{"compound": "Mo", "space_group": "Im-3m", "system": "Sn on Mo's site at the 1/2⟨111⟩ 71° mixed dislocation, Burgers vector 1/2⟨111⟩, line along ⟨111⟩, glide plane (110), one defect per 8.1 Å of line", "method": "PBEsol", "Sn nearest-neighbour distance at the dislocation core [Å]": 2.75, "Löwdin atomic charge of Sn at the dislocation core [e]": -0.38, "distance of the lowest-energy site from the dislocation core centre [Å]": 2.3, "excess Voronoi volume of its most stable site in the clean dislocation core [%]": 12.4}
{"compound": "SiH₄* → SiH₃* + H* step on the Si-terminated PtSi(011) slab (axes b < a < c)", "method": "RPBE//rev-vdW-DF2", "remark": "the reactant is unbound in this method, so this means little", "activation energy from the adsorbed reactant [eV]": 0.53}